First-principles data

When Sc<sub>3</sub>Ga<sub>2</sub>Al<sub>3</sub>N<sub>8</sub> in Cm is calculated with LDA, the m<sub>h</sub>* (harmonic average over directions) is 0.480 m_0.
When ordered In<sub>0.25</sub>Ga<sub>0.75</sub>S in P3m1 is calculated with LDA, the m<sub>h</sub>* (harmonic average over directions) is 0.318 m_0.